Simulation summary

HSE06 gives SrCu2O4 (I41/a) (remark: doubtful: the k-points may have missed a band edge, or a crossing of bands) a calculated band gap of 2.25 eV.
HSEsol gives AlGa3Sn4S4 (Pm) (at 1.5 GPa) a calculated band gap of 0.00 eV.
HSE06 predicts that K3SbO4 (P-43n) (-4.5% biaxial strain in the (001) plane, other dimensions held) has a calculated band gap of 4.59 eV.
TASK gives TlSeS (P21/c) a calculated band gap of 1.04 eV.
mBEEF predicts that americium oxychloride (P4/nmm) (+1.5% uniaxial strain along [110]) (remark: doubtful) has a calculated band gap of 0.00 eV.
DD-r2SCANH predicts that Sc2Ga4AlInO12 (C2) (+2% uniaxial strain along [100], other dimensions held) has a calculated band gap of 5.44 eV.
DD-RSH-CAM predicts that K2Li2HfS4 (C2/m) (+2.25% shear strain between [010] and [001]) has a calculated band gap of 3.21 eV.
HSE06 predicts that Ir8Ga (I4/mmm) has a calculated band gap of 0.00 eV.
HISS gives C7H4Cl2O (P21) (+3% biaxial strain in the (001) plane) a calculated band gap of 4.28 eV.
rev-vdW-DF2 predicts that ZrSn2S4Se2 (C2/m) (+1.5% biaxial strain in the (001) plane) (remark: doubtful: the gap is so narrow that the bands may be crossed or inverted) has a calculated band gap of 0.09 eV.
optB86b-vdW predicts that NbV3Rh12 (Im-3m) has a calculated band gap of 0.00 eV.
PBEsol predicts that AgSbTe2 (R-3m) has a calculated band gap of 0.00 eV. Experiment gives AgSbTe2 (rocksalt, Fm-3m) a band gap of 0.01 eV.
HSE06 predicts that SrCaFeN2 (C2/m) (-2.25% uniaxial strain along [100], other dimensions held) has a calculated band gap of 2.09 eV.
HSE06 predicts that TiAg5 (Cmmm) has a calculated band gap of 0.00 eV.
GW (G0W0@r2SCAN) predicts that Hf2SiGeO8 (Cmmm) has a calculated band gap of 3.77 eV.
evGW0@r2SCAN gives CaIn2I4 (C2/m) a calculated band gap of 3.68 eV.